First-principles data

We ran LDA on AgBSSe (I212121) and found that its calculated band gap is 1.6 eV.
We ran GGA-PBEsol on ordered In0.2Ga0.8As (I-4) (keeping the InGa4P5 lattice) and found that its calculated band gap is 1.0 eV. In experiments on In0.2Ga0.8As (alloy, F-43m), the band gap is 1.13 eV (film, 300 K, direct; epitaxial single crystal on (100) GaAs, n = 1e17-1e18 cm-3, electroreflectance).
We ran TM on MoPd2 (Immm) and found that its calculated band gap is 0.0 eV.
We ran r2SCANh on ScInN2 (P3m1) (-3% uniaxial strain along [1-100]) and found that its calculated band gap is 2.3 eV.
When MgSiO3 (R32) is calculated with HSE06, the calculated band gap is 7.2 eV. Experimentally, MgSiO3 (enstatite, Pbca) has a band gap of 8.8 eV (300 K, normal-incidence specular reflectance).
When AlB2As2Sb (P3m1) is calculated with MVS, the calculated band gap is 0.8 eV.
We ran HSE06 on MoPd3 (I4/mmm) and found that its calculated band gap is 0.0 eV.
We ran LDA on FeSi-type PdGa and found that its calculated band gap is 0.0 eV.
We ran HSE06 on In2Al2P3As (R3m) (biaxially strained by +3% in the (0001) plane) and found that its calculated band gap is 1.5 eV.
We ran GGA-PBEsol on ordered Sn0.5Si2.5P4 (Pm) (remark: doubtful: the cells may differ in a second way, such as a distortion that only some of them made, so their differences needn't come from the stated change) and found that its calculated band gap is 0.0 eV.
When Pt7Pd (Fm-3m) is calculated with HSE06, the calculated band gap is 0.0 eV.
When ordered Mg0.5Zn0.5Se (P3m1) (under uniaxial strain of -2% in the [0001] direction) is calculated with B1WC, the calculated band gap is 2.6 eV.
We ran rVV10 on Li2TeI3Br3 (Cm) and found that its calculated band gap is 1.6 eV.
We ran evGW0@r2SCAN on Zr2Rh2AsP (P-4m2) and found that its calculated band gap is 1.9 eV.
When Y2CuAgC (P4/mmm) is calculated with GGA-PBEsol, the calculated band gap is 0.0 eV.
We ran HSE06 on TiPt6Pd (P4/mmm) (biaxially strained by -1% in the (001) plane) and found that its calculated band gap is 0.0 eV.